DFT results

crystal	symmetry	case	functional	remark	result
Sn3S2Se4	C2/m, #12	-	SevenNet-0+D3(BJ) (machine-learned potential)	-	bulk modulus 34 GPa
Ca2Nb3O8	C2/m	neutral Ca vacancy, 26-atom cell	DFT-HSE06	-	density of states within about 0.4 eV of the Fermi level 0.002 states/eV per atom
KSrBr3	R-3, #148	Se atom occupying a Br lattice site, Se doping level: 16.7%	DFT-r2SCAN	-	net spin moment of the cell 1 μB; largest spin moment on one atom 0.769 μB
(001)-oriented RhCo3Ni2Al6 surface	C2/m, #12	thickness t = 6.1 Å	DFT-r2SCAN	doubtful	surface energy 2.06 J/m²
HgZn2Se3	Cc, #9	-	r2SCAN+rVV10	-	electron effective mass 0.07 electron masses
rhombohedral GeTe	-	Pb atom occupying a Ge lattice site, site fraction 1/27	MACE-MPA-0 (machine-learned potential)	-	substitution energy -0.33 eV
CoZnSnO4	Imma	neutral Zn vacancy, 28-atom cell	DFT-HSE06	-	computed widest gap near the Fermi level 1.199 eV; computed gap between filled and empty levels 0.000 eV; net spin moment of the cell 12 μB; largest spin moment on one atom 2.940 μB
(110)-oriented Hf3MnIr2 surface	P4/mmm, #123	thickness t = 6.9 Å	r2SCAN+rVV10	-	work function 4.26 eV